Within isotropic Eliashberg theory in r2SCAN, Ti$_{2}$NbCN$_{2}$ in R3m is found to have an isotropic Eliashberg T$_{c}$ of 3.4 K.